Simulation summary

With PBEsol ΔSCF on r2SCAN+rVV10 geometries, we obtain for a surface O atom (bonded to Si, and to Si of the adsorbate; 0.4 Å below the adsorbate-free surface's top heavy atom) beside the adsorbed product of the step O-H* + SiMe3Cl → O-SiMe2Cl* + CH4 on amorphous SiO2 with 4.1 OH per nm² (coverage 0.69 per nm²) (remark: its lab check passed, but had no case like this; one small patch, and a learned potential made the glass; the surface is metastable, as it has a lower form; the product may have lower forms) a core-level O 1s binding energy (from the vacuum level of the adsorbate-free surface, calibrated to one measured line) of 538.06 eV and a core-level O 1s binding-energy shift (relative to the substrate's own line) of -0.10 eV.
With HSE06 ΔSCF on r2SCAN+rVV10 geometries, we obtain for a surface O atom (bonded to 2 Al; accepting an H bond from N; 2.3 Å below the adsorbate-free surface's top heavy atom) beside reacted Hf(NEtMe)4 (turned into C12H33HfN4 (with H from the slab, on O)) on amorphous Al2O3 with 7.2 OH per nm² (coverage 0.45 per nm²) (remark: its lab check passed, but had no case like this; one small patch, and a learned potential made the glass; the surface is metastable, as it has a lower form; other products may be lower) a core-level O 1s binding energy (from the vacuum level of the adsorbate-free surface, calibrated to one measured line) of 535.26 eV and a core-level O 1s binding-energy shift (relative to the substrate's own line) of -0.73 eV.
Calculations on a surface O atom (bonded to H and 3 Hf; 3.4 Å below the adsorbate-free surface's top heavy atom) beside reacted acetic acid (split into C2H3O2 (on Hf) and H (on O)) on amorphous HfO₂ bearing 6.7 fluorine atoms per square nanometer (coverage 0.84 per nm²) with HSE06 ΔSCF on r2SCAN+rVV10 geometries (remark: its lab check passed, but had no case like this; one small patch, and a learned potential made the glass; the surface is metastable, as it has a lower form; other products may be lower) yield a core-level O 1s binding energy (from the vacuum level of the adsorbate-free surface, calibrated to one measured line) of 537.94 eV and a core-level O 1s binding-energy shift (relative to the substrate's own line) of 2.31 eV.